Calculated properties

r²SCAN+D3(BJ) run on VO(100) surface (P4/nmm, no. 129), thickness t = 12.6 Å finished: work function φ = 3.13 eV